DFT results

wurtzite AlN in P63mc, Sr on Al's site, charge 0, spin 1/2, about Cs symmetry, nucleus: Al with 4 N at 1.87 to 1.90 Å, 3.2 Å from the atom with the most spin, mean of 2 alike by PBEsol on HSE06 geometries (remark: the isotropic part lacks core polarization) => isotropic hyperfine parameter a for ²⁷Al 0.81 MHz, ²⁷Al dipolar hyperfine coupling b (A∥ = a_iso + 2b) 0.41 MHz